BEEF-vdW gives a (100)-oriented As1 In3 S1 Se2 surface (Pmn2$_{1}$) (10.3-Å-thick slab) (remark: doubtful: it includes the strain energy of another functional's geometry) a surface formation energy of 0.38 J/m².

r2SCAN gives a (010)-oriented B2 Ti1 W1 surface (Pmc2$_{1}$) (9.0-Å-thick slab) a surface formation energy of 4.16 J/m².

HSEsol predicts that a (100)-oriented Ag4 Ba1 Sb2 surface (P4$_{2}$/mnm) (12.7-Å-thick slab) (remark: doubtful: it includes the strain energy of another functional's geometry) has a surface formation energy of 0.61 J/m².

r2SCAN gives the (110) surface of PdNiSb (F-43m) (4.1 Å film) a surface formation energy of 1.18 J/m².

r2SCAN predicts that a (11$\bar{2}$0)-oriented Mo1 Ni2 surface (P6/mmm) (10.1-Å-thick slab) has a surface formation energy of 2.89 J/m².

WC gives a (100)-oriented Cl1 Hg1 Tl1 surface (P4/nmm) (4.4-Å-thick slab) (remark: doubtful: it includes the strain energy of another functional's geometry) a surface formation energy of 0.17 J/m².

r2SCAN predicts that a (100)-oriented Au1 Cu1 Zr1 surface (I4mm) (5.1-Å-thick slab) has a surface formation energy of 1.89 J/m².

r2SCAN predicts that the (001) surface of MoSn2O6 (P42/mnm) (9.7 Å film) has a surface formation energy of 0.62 J/m².

r²SCAN+D3(BJ) predicts that a (100)-oriented sodium cyanamide surface (C2/m) (9.5-Å-thick slab) has a surface formation energy of 0.84 J/m².

PBEsol predicts that a (001)-oriented Mg1 Zn2 surface (C2/c) (12.1-Å-thick slab) has a surface formation energy of 0.58 J/m².

r²SCAN+SOC predicts that the (10-10) surface of Y3RhGa3Sn2 (P-62m) (6.2 Å film) (remark: doubtful: it includes the strain energy of another functional's geometry) has a surface formation energy of 0.94 J/m².

PBEsol gives a (001)-oriented Ir1 P1 Zr2 surface (P2$_{1}$/m) (14.1-Å-thick slab) a surface formation energy of 1.99 J/m².

EAM (force field) predicts that a (100)-oriented Ag1 Al3 surface (Pmmn) (7.3-Å-thick slab) has a surface formation energy of 1.08 J/m².

HISS gives a (110)-oriented Pd5 Sc4 Y1 surface (P4/mmm) (4.7-Å-thick slab) (remark: doubtful: it includes the strain energy of another functional's geometry) a surface formation energy of 1.17 J/m².

HSE06 gives the (100) surface of La4InTe3 (I4/mmm) (9.6 Å film) (remark: doubtful: it includes the strain energy of another functional's geometry) a surface formation energy of 0.50 J/m².

GAM predicts that a (101)-oriented Au1 Ir1 Ti4 surface (P4/mmm) (11.6-Å-thick slab) (remark: doubtful: it includes the strain energy of another functional's geometry) has a surface formation energy of 2.41 J/m².